DFT results

r2SCAN run on Ni₂Pt₆Sn [C2/m] finished: Ni–Pt nearest-neighbor distance = 2.60 Å, Pt–Sn nearest-neighbor distance = 2.67 Å
r2SCAN shifted to the HSE06 gap run on Cm₂GeMoO₈ [I4̄] finished: static index of refraction (electronic only) = 2.14, electronic dielectric constant = 4.60, refractive index n (λ = 589 nm) = 2.21, optical birefringence (λ → ∞) = 0.082, Δn at 589 nm = 0.096, reciprocal dispersive power = 24